crystal, symmetry, system, method, substitution energy [eV]
Cd8Se3Te5, Cm, "Hg substituting for Cd (site 5 of 5), 1 in 16", r2SCAN, 0.8